First-principles data

Within r2SCAN+U, Np2O4F (C2/m) is found to have a calculated band-gap energy (incl. SOC) of 0.00 eV.